First-principles data

r2SCAN gives Na5Nd4Si4O16F (No. 82) a refractive index for light polarized perpendicular to the c axis of 1.730 and an index of refraction for c-polarized light of 1.741.
r2SCAN predicts that Li2ZrTeO6 (R3) has a refractive index for light polarized perpendicular to the c axis of 1.979 and an index of refraction for c-polarized light of 2.019.
r2SCAN predicts that MgZnO2 (P3m1) has a refractive index for light polarized perpendicular to the c axis of 1.905 and an index of refraction for c-polarized light of 1.941.
r2SCAN predicts that BaNb2O6 (C2221) has a n (E ∥ a) of 2.211, an index of refraction for b-polarized light of 2.256 and an index of refraction for c-polarized light of 2.158.
r2SCAN gives KBPO4F (No. 9) a refractive index for light polarized at θ = 6° from z and φ = 0° from x of 1.480, a refractive index for light polarized at θ = 84° from z and φ = 180° from x of 1.504 and an index of refraction for b-polarized light of 1.510.
r2SCAN gives YBiCu2O2S2 (No. 99) a refractive index for light polarized perpendicular to the c axis of 2.950 and an index of refraction for c-polarized light of 2.793.
r2SCAN gives MgZnS2 (Cm) a refractive index for light polarized at θ = 9° from z and φ = 0° from x of 2.111, a refractive index for light polarized at θ = 81° from z and φ = 180° from x of 2.127 and an index of refraction for b-polarized light of 2.139.
r2SCAN predicts that KAg2SbS4 (No. 121) has a refractive index for light polarized perpendicular to the c axis of 2.545 and an index of refraction for c-polarized light of 2.289.
r2SCAN gives Ag3NbSe2S2 (No. 35) a n (E ∥ a) of 2.272, an index of refraction for b-polarized light of 2.295 and an index of refraction for c-polarized light of 2.269.
r2SCAN predicts that magnesium cadmium telluride (MgCd2Te3) (No. 9) has a refractive index for light polarized at θ = 84° from z and φ = 180° from x of 2.536, an index of refraction for b-polarized light of 2.536 and a refractive index for light polarized at θ = 6° from z and φ = 0° from x of 2.540.
r2SCAN gives Zn3MoN4 (Pmn21) a n (E ∥ a) of 2.646, an index of refraction for b-polarized light of 2.603 and an index of refraction for c-polarized light of 2.714.
r2SCAN and r2SCAN+rVV10 predicts that magnesium zinc selenide (MgZnSe2) (No. 122) has a refractive index for light polarized perpendicular to the c axis of 2.270 and an index of refraction for c-polarized light of 2.286.
r2SCAN and r2SCAN+rVV10 gives mercury cadmium sulfide (HgCd2S3) (No. 36) a n (E ∥ a) of 2.506, an index of refraction for b-polarized light of 2.511 and an index of refraction for c-polarized light of 2.528.
r2SCAN predicts that Bi2O2(TeO3) (No. 39) has a n (E ∥ a) of 2.240, an index of refraction for b-polarized light of 2.266 and an index of refraction for c-polarized light of 2.305. Experiment gives Bi2O2(TeO3) (Aem2) a refractive index of 2.36 (smirnite, at 589 nm, middle principal value) and a refractive index of 2.35 (smirnite, at 589 nm, least principal value).
r2SCAN gives PbO (Aem2) a n (E ∥ a) of 2.445, an index of refraction for b-polarized light of 2.702 and an index of refraction for c-polarized light of 2.634. Experiment gives PbO (litharge, P4/nmm) a refractive index of 2.67 (at 670.8 nm, in the basal plane) and a refractive index of 2.535 (at 589 nm, along c).
r2SCAN predicts that Zr7O11N2 (No. 1) has a refractive index for light polarized at θ = 64° from z and φ = −66° from x of 2.344, a refractive index for light polarized at θ = 46° from z and φ = 52° from x of 2.350 and a refractive index for light polarized at θ = 55° from z and φ = −175° from x of 2.367.
r2SCAN predicts that AgP3Se6 (No. 5) has a refractive index for light polarized at θ = 1° from z and φ = 0° from x of 2.526, an index of refraction for b-polarized light of 3.403 and a refractive index for light polarized at θ = 89° from z and φ = 180° from x of 3.504.
r2SCAN and r2SCAN+rVV10 predicts that cadmium zinc selenide (CdZn3Se4) (No. 115) has a refractive index for light polarized perpendicular to the c axis of 2.537 and an index of refraction for c-polarized light of 2.547.
r2SCAN gives ZnGeSe2 (No. 156) a refractive index for light polarized perpendicular to the c axis of 3.337 and an index of refraction for c-polarized light of 3.098.
r2SCAN predicts that Ba4BiSbO (I4mm) has a refractive index for light polarized perpendicular to the c axis of 2.923 and an index of refraction for c-polarized light of 2.829.
r2SCAN predicts that yttrium indium oxide (Y3InO6) (No. 36) has a n (E ∥ a) of 1.991, an index of refraction for b-polarized light of 2.021 and an index of refraction for c-polarized light of 2.079.
r2SCAN and r2SCAN+rVV10 gives CaYAsSe (R3m) a refractive index for light polarized perpendicular to the c axis of 2.944 and an index of refraction for c-polarized light of 2.738.
r2SCAN and r2SCAN+rVV10 predicts that Ba(PF6)2 (P1) has a refractive index for light polarized at θ = 29° from z and φ = −172° from x of 1.388, a refractive index for light polarized at θ = 61° from z and φ = 0° from x of 1.396 and a refractive index for light polarized at θ = 86° from z and φ = 92° from x of 1.403.
r2SCAN gives RbLaSi(CN2)4 (No. 82) a refractive index for light polarized perpendicular to the c axis of 1.818 and an index of refraction for c-polarized light of 1.617.